First-principles data

| compound | space group | theory | bulk modulus K [GPa] |
|---|---|---|---|
| TaMoNiAl | F-43m | EAM (force field) | 119 |